{"compound": "BaPdCuSb2", "space_group": "P4/nmm, tetragonal", "method": "r²SCAN+SOC", "energy of formation [eV/atom]": -0.72}
{"compound": "SrInP", "space_group": "Pnma, orthorhombic", "method": "SCAN+rVV10", "remark": "doubtful: it includes the strain energy of another functional's geometry", "energy of formation [eV/atom]": -0.90}
{"compound": "ZrTi3Co4Ge4", "space_group": "Cm, monoclinic", "method": "PET-OMat-S (machine-learned potential)", "energy of formation [eV/atom]": -0.58}
{"compound": "Zr4CuAu3AlGa3", "space_group": "R3m, rhombohedral", "method": "DFT-PBEsol", "energy of formation [eV/atom]": -0.53}
{"compound": "SrCa2Ga", "space_group": "P4/mmm, tetragonal", "method": "DFT-r2SCAN", "energy of formation [eV/atom]": -0.22}
{"compound": "V6CrGa", "space_group": "Pm-3, cubic", "method": "DFT-r2SCAN", "energy of formation [eV/atom]": -0.10}
{"compound": "Hf2N2Se", "space_group": "P6_3/mmc, hexagonal", "method": "r²SCAN+D3(BJ)-ATM", "energy of formation [eV/atom]": -1.94}
{"compound": "K4Bi3SbS4Se4", "space_group": "Cm, monoclinic", "method": "DFT-r2SCAN", "remark": "doubtful: it includes the strain energy of another functional's geometry", "energy of formation [eV/atom]": -0.88}